DFT results

PBEsol run on BaLu2O4 (space group Fd-3m) finished: elastic constant C44 = 49.52 GPa, ν (Hill average) = 0.368
PET-MAD-S 1.6 (machine-learned potential) run on Y2Pd6B (space group R-3m) (remark: doubtful) finished: elastic constant C44 = 35.36 GPa, ν (Hill average) = 0.398, polycrystalline longitudinal sound velocity = 4.146 km s⁻¹, aggregate shear-wave velocity VS = 1.706 km s⁻¹, Debye temperature derived from elastic moduli = 227.0 K
MACE-MPA-0 (machine-learned potential) run on Mg2TiAu3 (space group P4/mmm) finished: elastic constant C44 = 57.59 GPa, ν (Hill average) = 0.334, polycrystalline longitudinal sound velocity = 3.494 km s⁻¹, aggregate shear-wave velocity VS = 1.745 km s⁻¹, Debye temperature derived from elastic moduli = 223.2 K
PET-OMat-S (machine-learned potential) run on Hf2ZrMo3N6 (space group P-62m) finished: elastic constant C44 = 165.7 GPa, ν (Hill average) = 0.252, polycrystalline longitudinal sound velocity = 7.147 km s⁻¹, aggregate shear-wave velocity VS = 4.116 km s⁻¹, Debye temperature derived from elastic moduli = 612.0 K
MACE-MPA-0 (machine-learned potential) run on Y6MnAs2 (space group P-62m) finished: elastic constant C44 = 40.42 GPa, ν (Hill average) = 0.267, polycrystalline longitudinal sound velocity = 4.287 km s⁻¹, aggregate shear-wave velocity VS = 2.418 km s⁻¹, Debye temperature derived from elastic moduli = 274.8 K
HSE06 run on LiAgGa2S4 (space group I-4) finished: elastic constant C44 = 33.75 GPa, ν (Hill average) = 0.310, polycrystalline longitudinal sound velocity = 4.783 km s⁻¹, aggregate shear-wave velocity VS = 2.510 km s⁻¹, Debye temperature derived from elastic moduli = 303.3 K
MEAM (force field) run on Pd3Ni4 (space group R3m) finished: elastic constant C44 = 55.93 GPa, ν (Hill average) = 0.342, polycrystalline longitudinal sound velocity = 5.198 km s⁻¹, aggregate shear-wave velocity VS = 2.550 km s⁻¹, Debye temperature derived from elastic moduli = 364.0 K
PET-OMat-S (machine-learned potential) run on RuCo4Si5 (space group P4/mmm) finished: elastic constant C44 = 81.82 GPa, ν (Hill average) = 0.365, polycrystalline longitudinal sound velocity = 6.429 km s⁻¹, aggregate shear-wave velocity VS = 2.961 km s⁻¹, Debye temperature derived from elastic moduli = 444.0 K
SevenNet-0 (machine-learned potential) run on Ag2MnSiS4 (space group I-42m) finished: elastic constant C44 = 11.52 GPa, highest Γ-point phonon frequency of the simulation cell = 435.8 cm-1, ν (Hill average) = 0.398, polycrystalline longitudinal sound velocity = 3.975 km s⁻¹, aggregate shear-wave velocity VS = 1.637 km s⁻¹, Debye temperature derived from elastic moduli = 197.8 K
PET-OMAD-S (machine-learned potential) run on Ti4C2PSe (space group P-6m2) finished: elastic constant C44 = 166.7 GPa, ν (Hill average) = 0.210, polycrystalline longitudinal sound velocity = 8.036 km s⁻¹, aggregate shear-wave velocity VS = 4.868 km s⁻¹, Debye temperature derived from elastic moduli = 688.1 K
MEAM (force field) run on Co4NiAl5 (space group P4/mmm) finished: elastic constant C44 = 132.9 GPa, ν (Hill average) = 0.245, polycrystalline longitudinal sound velocity = 6.949 km s⁻¹, aggregate shear-wave velocity VS = 4.038 km s⁻¹, Debye temperature derived from elastic moduli = 586.6 K
PET-OMat-S+D3(BJ) (machine-learned potential) run on GaSi2P (space group I-42d) finished: elastic constant C44 = 68.16 GPa, ν (Hill average) = 0.235, HV (empirical estimate) = 8.234 GPa, polycrystalline longitudinal sound velocity = 6.904 km s⁻¹, aggregate shear-wave velocity VS = 4.064 km s⁻¹, Debye temperature derived from elastic moduli = 496.3 K
PET-OMat-S (machine-learned potential) run on HfPt7 (space group I4/mmm) finished: elastic constant C44 = 89.27 GPa, ν (Hill average) = 0.365, polycrystalline longitudinal sound velocity = 3.994 km s⁻¹, aggregate shear-wave velocity VS = 1.842 km s⁻¹, Debye temperature derived from elastic moduli = 245.1 K
HSE06 run on Sc8C4N (space group R-3m) finished: elastic constant C44 = 47.89 GPa, ν (Hill average) = 0.244
PET-MAD-S 1.6 (machine-learned potential) run on Sc8Ta (space group I4/mmm) finished: elastic constant C44 = 36.66 GPa, ν (Hill average) = 0.330, polycrystalline longitudinal sound velocity = 4.197 km s⁻¹, aggregate shear-wave velocity VS = 2.112 km s⁻¹, Debye temperature derived from elastic moduli = 244.5 K
PET-OMat-S (machine-learned potential) run on Pt4Cu3Al3 (space group P3m1) finished: elastic constant C44 = 19.81 GPa, ν (Hill average) = 0.409, polycrystalline longitudinal sound velocity = 4.114 km s⁻¹, aggregate shear-wave velocity VS = 1.617 km s⁻¹, Debye temperature derived from elastic moduli = 217.3 K